DFT results

We ran r2SCAN meta-GGA on a (0001) film of TaAlSi (about 11 Å thick) and found that its density of electronic states g(E) within roughly 0.2 eV on either side of the Fermi level is 0.454 states/eV per atom. When the (110) surface of CaPd2Sb (Pnma) (7.8 Å film) is calculated with SCAN+rVV10, the density of electronic states g(E) within roughly 0.2 eV on either side of the Fermi level is 0.548 states/eV per atom. When dinickel silicide (Fm-3m) is calculated with DFT-LDA, the density of electronic states g(E) within roughly 0.2 eV on either side of the Fermi level is 0.687 states/eV per atom and the average vF is 4.396 10⁵ m/s. When the (001) surface of V2CuGa (P21/m) (8.3 Å film) is calculated with DFT-LDA, the density of electronic states g(E) within roughly 0.2 eV on either side of the Fermi level is 0.822 states/eV per atom. We ran HISS on the AuPd4Nb5 (110) surface (P4/mmm) (5.9 Å film) and found that its density of electronic states g(E) within roughly 0.2 eV on either side of the Fermi level is 0.641 states/eV per atom. We ran r2SCAN meta-GGA on the PtRh2Ir (11-20) surface (R-3m) (6.8 Å film) and found that its density of electronic states g(E) within roughly 0.2 eV on either side of the Fermi level is 1.474 states/eV per atom. When the Al4RhGe (110) surface (I41/amd) (6.3 Å film) is calculated with r2SCAN meta-GGA, the density of electronic states g(E) within roughly 0.2 eV on either side of the Fermi level is 0.403 states/eV per atom. When holmium nickel borocarbide (I4/mmm) is calculated with mBEEF, the density of electronic states g(E) within roughly 0.2 eV on either side of the Fermi level is 0.670 states/eV per atom, the degree of spin polarisation around EF is -36.56 % and the highest spin magnetic moment among all atomic sites is 3.731 Bohr magnetons. We ran HSE12s on the Al2Ni2Co (10-11) surface (R-3m) (9.1 Å film) and found that its density of electronic states g(E) within roughly 0.2 eV on either side of the Fermi level is 0.247 states/eV per atom, its degree of spin polarisation around EF is 0.35 % and its highest spin magnetic moment among all atomic sites is 1.840 Bohr magnetons. We ran HISS on the GaNi2Ca (10-10) surface (P63/mmc) (10.6 Å film) (remark: doubtful) and found that its density of electronic states g(E) within roughly 0.2 eV on either side of the Fermi level is 0.572 states/eV per atom. We ran r2SCAN meta-GGA on Zn2PdZr3 (P4/mmm) and found that its density of electronic states g(E) within roughly 0.2 eV on either side of the Fermi level is 0.750 states/eV per atom. We ran r2SCAN+rVV10 on the (10-10) surface of rhombohedral Ni3Se2 (R32) (5.1 Å film) and found that its density of electronic states g(E) within roughly 0.2 eV on either side of the Fermi level is 0.849 states/eV per atom.